Na2CoIrS4 in P-3m1, trigonal / r2SCAN+rVV10 / density: 5.22 g/cm³ / energy above competing phases: 20 meV/atom / cohesive energy: 4.23 eV/atom
CsRbLi2O2 in C2/m / optB86b-vdW / density: 4.11 g/cm³ / energy above competing phases: 20 meV/atom
ErZrRu2 in Fm-3m, cubic / r2SCAN / density: 10.66 g/cm³ / energy above competing phases: 24 meV/atom / states at Fermi level: 0.40 per eV per atom
PdGeP in Pbca, orthorhombic / r2SCAN+rVV10 / density: 7.06 g/cm³ / energy above competing phases: 89 meV/atom / cohesive energy: 4.32 eV/atom / states at Fermi level: 0.05 per eV per atom
NdCoGe3 in I4mm, tetragonal / r2SCAN / density: 7.72 g/cm³ / energy above competing phases: -14 meV/atom / states at Fermi level: 0.33 per eV per atom
LiSnS2 in P-3m1 / r2SCAN+rVV10 / density: 4.06 g/cm³ / energy above competing phases: 129 meV/atom / cohesive energy: 3.61 eV/atom / states at Fermi level: 0.40 per eV per atom
TiNH in F-43m, cubic / r2SCAN+rVV10 / density: 4.16 g/cm³ / energy above competing phases: 316 meV/atom / cohesive energy: 5.05 eV/atom
rocksalt ThC / r2SCAN+rVV10 / density: 10.60 g/cm³ / energy above competing phases: -5 meV/atom / cohesive energy: 7.46 eV/atom / states at Fermi level: 0.41 per eV per atom; vs observed: density = 10.67 g/cm³ (NaCl type, X-ray density), cohesive energy = 1435 kJ/mol (heats of formation)